Calculations on atomic F adsorbed on chlorinated α-Al2O3(0001), with 5.1 terminal Cl and 5.1 bridging OH per nm² (coverage 0.73 per nm², reacted: on 1 Al, Cl came loose from the slab, and in the surface 1 Al-Cl bond opened) with RPBE-D3//r2SCAN+rVV10 (remark: not checked against measurements; other products may be lower) yield a reactive adsorption energy from the gas (negative if exothermic) of -2.29 eV.
With r2SCAN+rVV10, we obtain for Cl2 adsorbed on bare θ-TaN(0001), ending in Ta (coverage 1.12 per nm², reacted: split into 2 × Cl (on Ta), 1 Cl-Cl bond opened) (remark: this method missed its lab check; the surface is metastable, as it has a lower form) a reactive adsorption energy from the gas (negative if exothermic) of -7.86 eV.
With r2SCAN+rVV10, we obtain for iPrOH adsorbed on bare Ta(110) (coverage 0.81 per nm², reacted: split into C3H7O (on Ta) and H (on Ta), 1 O-H bond opened) (remark: this method missed its lab check; other products may be lower) a reactive adsorption energy from the gas (negative if exothermic) of -3.93 eV.
With r2SCAN+rVV10, we obtain for BuNH2 adsorbed on TiN(111), with a full layer of O in the places of the next N, and H on one O in three (coverage 1.08 per nm², reacted: C4H12N (with H from the surface, unbound)) (remark: not checked against measurements; an idealized termination; other products may be lower) a reactive adsorption energy from the gas (negative if exothermic) of -1.22 eV.
With r2SCAN+rVV10, we obtain for Zr(NMe2)4 adsorbed on bare rutile TiO2(110) (coverage 0.87 per nm², reacted: split into ZrC6H18N3 (on O and Ti) and C2H6N (on Ti), 1 Zr-N bond opened) (remark: not checked against measurements; depends on the slab's thickness; other products may be lower) a reactive adsorption energy from the gas (negative if exothermic) of -4.20 eV.
With RPBE-D3//r2SCAN+rVV10, we obtain for SiH3(NMe2) adsorbed on bare Si0.5Ge0.5(100), with buckled dimers (p(2×2)) (coverage 0.82 per nm², reacted: split into SiH3 (on Ge) and C2H6N (on Si), 1 Si-N bond opened) (remark: the same calculation in r2SCAN+rVV10 missed its lab check; one random arrangement of the alloy; other products may be lower) a reactive adsorption energy from the gas (negative if exothermic) of -1.66 eV.
Calculations on AlMe2(OiPr) adsorbed on Si(100)-(2×1), with one F on each dimer atom (coverage 0.85 per nm², reacted: AlC5H13OF (with F from the surface, on Si)) with rev-vdW-DF2//r2SCAN+rVV10 (remark: not checked against measurements; counts from the monomer, though the vapour can be largely dimers; other products may be lower) yield a reactive adsorption energy from the gas (negative if exothermic) of -1.79 eV.
Calculations on Ga(NMe2)3 adsorbed on α-cristobalite SiO2(101) with 4.9 single silanols per nm² (coverage 0.61 per nm², reacted: GaC6H19N3 (with H from the surface, on O)) with RPBE-D3//r2SCAN+rVV10 (remark: the same calculation in r2SCAN+rVV10 missed its lab check; counts from the monomer, though the vapour can be largely dimers; other products may be lower) yield a reactive adsorption energy from the gas (negative if exothermic) of -2.37 eV.